First-principles data

crystal & space group & functional & electron mean free path at 300 K [nm] \\
\hline
La2Ni2Sn & Immm, No. 71 & phonons alone in PBEsol, at 300 K & 4.9 \\
Ti7C & P3m1, No. 156 & phonons alone in PBEsol, at 300 K & 2.1 \\
CsPd2As2 & C2/m & phonons alone in PBEsol, at 300 K & 6.4 \\
SrAg5 & P6/mmm, No. 191 & phonons alone in PBEsol, at 300 K & 16.8 \\
Sc2RuPd & Fm-3m & phonons alone in PBEsol, at 300 K & 33.8 \\
Sr2RhH6 & Fm-3m & phonons alone in PBEsol, at 300 K & 23.2 \\
PaCoRuSi2 & I-4m2, No. 119 & phonons alone in PBEsol, at 300 K & 5.2 \\
ZrGeSi & Cmcm, No. 63 & phonons alone in r²SCAN, at 300 K & 15.2 \\
ThTe & Pm-3m & phonons alone in PBEsol, at 300 K & 31.3 \\
ordered PtCd0.5Zn0.5 & P4/mmm, No. 123 & phonons alone in PBEsol, at 300 K & 26.8 \\
TaIr2Zn & I4/mmm, No. 139 & phonons alone in PBEsol, at 300 K & 14.6 \\
ThRh3B & Pm-3m, No. 221 & phonons alone in PBEsol, at 300 K & 67.8 \\